Computed values

According to r²SCAN+U, Mn 2p3/2 core-level photoemission in RuMnBa4O8 [Cmmm, No. 65] has a binding energy from the valence band top of 642.43 eV.